Calculated properties

harmonic transition-state theory on optB88-vdW//rev-vdW-DF2 run on the reaction (Cp)* + O* → cyclo[CCHCHCHCH]* + OH* on Mo(110) (remark: the same calculation in rev-vdW-DF2 missed its lab check on barriers) finished: common logarithm of the rate constant of the forward reaction in s⁻¹ per site, at 200 °C and unit coverages = -2.6, common logarithm of the rate constant of the forward reaction in s⁻¹ per site, at 300 °C and unit coverages = 0.1, common logarithm of the rate constant of the forward reaction in s⁻¹ per site, at 400 °C and unit coverages = 2.0, log10 of the reverse rate constant in s⁻¹ at 300 °C, per site at unit coverages = 7.3
harmonic transition-state theory on RPBE//rev-vdW-DF2 run on reaction Ru(C2H5)Cp(CO)2* → Ru(cyclo[CCHCHCHCH])(C2H5)(CO)2* + H* on Ru(0001) finished: base-10 logarithm of the forward reaction rate constant in s⁻¹ at 200 °C = 9.3, base-10 logarithm of the forward reaction rate constant in s⁻¹ at 300 °C = 10.0, base-10 logarithm of the forward reaction rate constant in s⁻¹ at 400 °C = 10.4, log10 γ at 300 °C, γ = reaction probability per gas-surface collision = -6.7